DFT results

Crystal  Space group  Case  Functional  Remark  Result
reaction Mo(PhEt)2(g) + 22 CH3CH2OH(g) → Mo(s) + 22 CH3CHO(g) + 16 CH4(g)  -  PhEt: ethylbenzene  rev-vdW-DF2  this method missed its lab check, putting depositions too far uphill  E_elec(products) − E_elec(reactants) 3.05 eV; ΔrG at 200 °C, pi = 1 bar for every gas -10.83 eV; ΔrG at 300 °C, pi = 1 bar for every gas -13.17 eV; ΔrG at 400 °C, pi = 1 bar for every gas -15.50 eV
Al3Zr  I4/mmm, no. 139  Co atom occupying an Al lattice site, the 4c Al site, D023 structure  GGA-PBEsol  -  Co defect site moment along the supercell's total magnetic moment 0.86 μB